Calculated properties

r2SCAN+rVV10 predicts that S4 Si1 Zn2 (I-4) has an electrons' distance to the next band at their edge of 0.08 eV, a holes' least distance to the next band, among the states near their edge of 0.39 eV, a hole mass in the lightest direction of 0.74 mₑ, a distance from the holes' edge to the other spin's of 0.00 eV and a holes' distance to the next band at their edge of 0.49 eV. r2SCAN+rVV10 predicts that ZnIn2NF5 (Pmn21) has an electrons' distance to the next band at their edge of 2.40 eV, a holes' least distance to the next band, among the states near their edge of 0.00 eV, a hole mass in the lightest direction of 1.91 mₑ, a distance from the holes' edge to the other spin's of 0.00 eV and a holes' distance to the next band at their edge of 0.00 eV.